crystal  space group  system  theory  remark  result
Ru<sub>3</sub>Co<sub>3</sub>Ni<sub>2</sub>Al<sub>4</sub>  P2/m  point defect Pd<sub>Co</sub> (8-fold site), dopant: Pd, 16.7%  MS-PBEl  doubtful  net spin moment of the cell 5.928 μB
Mg<sub>2</sub>Cd<sub>2</sub>STe<sub>3</sub>  C2  point defect Bi<sub>Te</sub> (site 2 of 2), substitution level 1/12  r²SCAN  -  net spin moment of the cell 1 μB; largest spin moment on one atom 0.334 μB
TlCdSbBr6  P312  neutral H interstitial, 27-atom cell  r²SCAN  -  net spin moment of the cell 1 μB; largest spin moment on one atom 0.457 μB
wurtzite silicon carbide  -  point defect Au<sub>Si</sub>, substitution level 1/36  LDA  doubtful: the moment doesn't fit the electron count, so bands are partly filled on this k-mesh  net spin moment of the cell 1.193 μB; largest spin moment on one atom 0.246 μB
alpha-sodium metavanadate  C2/c  point defect Cd<sub>Na</sub> (site 2 of 2), substitution level 1/8  GGA-PBEsol  -  net spin moment of the cell 1 μB; largest spin moment on one atom 0.198 μB
scheelite calcium tungstate  -  point defect Y<sub>Ca</sub>, dopant: Y, 12.5%  GGA-PBEsol  -  net spin moment of the cell 1 μB; largest spin moment on one atom 0.119 μB
CdI2-type hafnium diselenide  -  point defect Re<sub>Hf</sub>, substitution level 1/18  r2SCAN+rVV10  -  net spin moment of the cell 3 μB; largest spin moment on one atom 2.041 μB
two-layer pseudowollastonite (calcium metasilicate)  -  point defect B<sub>Si</sub> (site 1 of 2), substitution level 1/6  r²SCAN  -  net spin moment of the cell 1 μB; largest spin moment on one atom 0.361 μB